DFT results

* barium strontium calcium sulfide (Ba2SrCaS4) (space group P2/m): r2SCAN+rVV10 energy above the convex hull 39 meV per atom, cohesive energy of the solid 5.04 eV/atom, density 3.84 g/cm3